When InGaB4As6 (Cm, #8) (-2% [001] uniaxial strain) is calculated with DFT-PBEsol, the average volume per atom is 16.7 Å^3/atom.